Computed values

crystal & space group & system & functional & result \\
\hline
ferroelectric NbLiO$_3$ & #161 & rhenium on the lithium site ($\mathrm{Re_{Li}}$) & HSE06 & nearest-neighbor Re-O distance (charge state +3) 2.02 Å; Re off-site displacement, q = +3 0.18 Å; nearest-neighbor Re-O distance (charge state +2) 2.04 Å; Re off-site displacement, q = +2 0.37 Å; nearest-neighbor Re-O distance (charge state 0) 2.09 Å; Re off-site displacement, q = 0 0.43 Å \\
ordered Hf$_{0.5}$Zr$_{0.5}$O$_2$ & #2 & rhenium on the zirconium site ($\mathrm{Re_{Zr}}$), alloy with an ordered atomic arrangement & DD-RSH-CAM & nearest-neighbor Re-O distance (charge state -4) 2.00 Å; Re off-site displacement, q = -4 0.55 Å; nearest-neighbor Re-O distance (charge state -5) 2.06 Å; Re off-site displacement, q = -5 0.62 Å \\
rhombohedral YOF & R-3m & Re on Y's site & r2SCAN & nearest-neighbor Re-O distance (charge state +4) 1.76 Å; Re off-site displacement, q = +4 0.29 Å; nearest-neighbor Re-O distance (charge state +3) 1.77 Å; Re off-site displacement, q = +3 0.27 Å; nearest-neighbor Re-O distance (charge state +2) 1.87 Å; Re off-site displacement, q = +2 0.24 Å \\
alpha-Ga$_2$O$_3$ & #167 & rhenium on the gallium site ($\mathrm{Re_{Ga}}$) & HSE06 & nearest-neighbor Re-O distance (charge state +4) 1.78 Å; Re off-site displacement, q = +4 0.11 Å; nearest-neighbor Re-O distance (charge state +3) 1.77 Å; Re off-site displacement, q = +3 0.10 Å; nearest-neighbor Re-O distance (charge state +2) 1.87 Å; Re off-site displacement, q = +2 0.10 Å \\
YAG (Y3Al5O12) & Ia-3d & Re on Y's site & r2SCAN & nearest-neighbor Re-O distance (charge state +4) 2.02 Å; Re off-site displacement, q = +4 0.01 Å; nearest-neighbor Re-O distance (charge state +3) 2.05 Å; Re off-site displacement, q = +3 0.00 Å; nearest-neighbor Re-O distance (charge state -1) 2.04 Å; Re off-site displacement, q = -1 0.82 Å \\
monoclinic HfO$_2$ & #14 & rhenium on the hafnium site ($\mathrm{Re_{Hf}}$) & HSE06 & nearest-neighbor Re-O distance (charge state -4) 2.02 Å; Re off-site displacement, q = -4 0.55 Å \\